compound; symmetry; functional; remark; result
BeSnAsP; I2_12_12_1, No. 24; r2SCAN; signs depend on the cell's orientation; "piezoelectric constant d14 1.2 pC/N; piezoelectric constant d25 1.0 pC/N; piezoelectric constant d36 0.8 pC/N"
Cd2Ge2As3P; C2; r2SCAN and r2SCAN+rVV10; -; "high-frequency dielectric constant 13.2; phonon contribution to the static permittivity 2.32; refraction index 3.64; optical anisotropy Δn 0.104; optical reflectivity at photon energies below Eg 0.324; electronic polarizability αe 37.1 Å³ per formula unit"